With vdW-DF-C09, we obtain for InGaAl5As7 (space group Cm) a CBM effective mass of 0.08 mₑ.

Calculations on Sc$_{2}$TaVO$_{8}$ (space group I-4, tetragonal) ((001) in-plane biaxial strain of -3%, no out-of-plane cell relaxation) with PBEsol yield a CBM effective mass of 3.31 mₑ.

With PBE, we obtain for alpha-Si$_{3}$N$_{4}$ (space group P31c, trigonal) (+0.8% (10-10) biaxial strain) a CBM effective mass of 0.58 mₑ. Measurements on Si3N4 (amorphous) find an electron mass of 0.5 m_e (film, approximate value).

With r2SCAN+rVV10, we obtain for ZrSn$_{4}$S$_{8}$Se$_{2}$ (space group P3m1, trigonal) (+1.5% (0001) biaxial strain) a CBM effective mass of 0.60 mₑ.